BiO₄Sc₇Se₈ in #107; r²SCAN; E_f -2.23 eV per atom
ordered RbMg₀.₅Hg₀.₅F₃ in #225; PBEsol+D3; E_f -2.69 eV per atom
FeAg3 in Pm-3m; r2SCAN+rVV10 (remark: not the ground state); E_f 0.37 eV per atom
CZnZr₂ in #194; r²SCAN; E_f -0.62 eV per atom